Simulation summary

AlW7 intermetallic (space group P4/mmm)
functional: TPSS
volume per atom: 15.6 Å³/atom

Zr4CrN5 (zirconium chromium nitride) (space group R-3m)
functional: PBEsol
cell parameter a: 3.183 Å
lattice constant c: 37.92 Å
mass per unit volume: 7.292 g cm⁻³
mean NN distance: 2.213 Å
minimum first-shell distance around N: 2.113 Å
longest N bond length in the first coordination shell: 2.283 Å